First-principles data

| Crystal | Space group | Case | Functional | Formation energy [eV atom⁻¹] |
|---|---|---|---|---|
| GeScBiS2Te2 | Pmm2 | SL with (m, n) = (2, 2) | DFT-PBEsol | -0.57 |
| NbMo5 | C2/m | - | PET-OMat-S (machine-learned potential) | -0.05 |
| Hf2OsAl3 | P6_3/mmc | - | DFT-HSE06 | -0.65 |
| ZrSnSi2O8 | I-4 | SL with (m, n) = (1, 1) | MACE-MPA-0+D3(BJ) (machine-learned potential) | -2.79 |